Simulation summary

Calculations on tetragonal KNa₂SbSe₄ (I4̄2m, #121) with r2SCAN+rVV10 yield a density-of-states mass of conduction electrons of 0.70 m₀, a conduction-band effective DOS at 300 K of 1.5e+19 per cm³, a ΔE to next CB of 2.08 eV, a valence-band hole effective mass of 1.8 m₀, a density of states effective mass of holes of 2.9 m₀ and an effective density of states in the valence band at 300 K of 1.3e+20 per cm³.
With r2SCAN+U, we obtain for HgFeF6 (P-1) a density-of-states mass of conduction electrons of 3.9 m₀, a conduction-band effective DOS at 300 K of 1.9e+20 per cm³, a splitting between the lowest CB and the next like-spin CB of 1.52 eV, a valence-band hole effective mass of 3.0 m₀, a density of states effective mass of holes of 5.7 m₀ and an effective density of states in the valence band at 300 K of 3.5e+20 per cm³.